r²SCAN+rVV10 predicts that Ba2ScAlSe5 (Cmc21) (at 600 K) has a frequency below which phonons contribute 50% of κ_L in 100 nm grains of 46 cm-1 and a frequency below which phonons contribute 90% of κ_L in 100 nm grains of 135 cm-1.
r2SCAN meta-GGA predicts that scheelite-type LiScF4 (temperature: 600 K) has a frequency below which phonons contribute 50% of κ_L in 100 nm grains of 93 cm-1 and a frequency below which phonons contribute 90% of κ_L in 100 nm grains of 373 cm-1.
r2SCAN meta-GGA predicts that orthorhombic Cs2Co3S4 (Ibam) (temperature: 300 K) has a frequency below which phonons contribute 50% of κ_L in 100 nm grains of 57 cm-1 and a frequency below which phonons contribute 90% of κ_L in 100 nm grains of 147 cm-1.
r²SCAN+rVV10 gives tetragonal AgCuAl2Te4 (I-4) (temperature: 600 K) a frequency below which phonons contribute 50% of κ_L in 100 nm grains of 35 cm-1 and a frequency below which phonons contribute 90% of κ_L in 100 nm grains of 95 cm-1.